alpha-MoO3 (space group Pnma), interstitial P
functional: HSE06
shortest P–O separation, defect charge +5: 1.52 angstrom
shortest P–O separation, defect charge +3: 1.56 angstrom
shortest P–O separation, defect charge +2: 1.55 angstrom
shortest P–O separation, defect charge +1: 1.55 angstrom
shortest P–O separation, defect charge 0: 1.54 angstrom

MgO₂Zn (space group #26), P at an interstitial site, alloy with an ordered atomic arrangement
functional: r²SCAN
remark: this charge state isn't settled
shortest P–O separation, defect charge +5: 1.53 angstrom
shortest P–O separation, defect charge +3: 1.58 angstrom
shortest P–O separation, defect charge +1: 1.58 angstrom
shortest P–O separation, defect charge 0: 1.58 angstrom
shortest P–O separation, defect charge -1: 1.71 angstrom